DFT results

Ir single atom on defective free-standing 1H-MoTe$_2$ monolayer with one missing Mo atom was studied in rev-vdW-DF2 on r²SCAN+rVV10 geometries (remark: not checked against measurements; leaving the opening costs more), where its permeation barrier across the sheet, referenced to the lowest-energy site equals 4.46 eV.

Within DD-r²SCAN, As on Si's site in α-quartz SiO2 in P3221 (net spin 0 μB at charge +1 and 1 μB at charge 0) (remark: one charge is never the lowest (negative U); such values missed their lab check) is found to have an E$_{em}$ for electron capture at q = +1 (vertical, if radiative) of 1.40 eV, a vertical photoionization energy for electron emission from charge state 0 of 7.51 eV, a vertical emission energy for radiative hole capture at charge state 0 of 3.07 eV and a vertical absorption energy for exciting a valence band electron to the defect at charge +1 of 9.18 eV.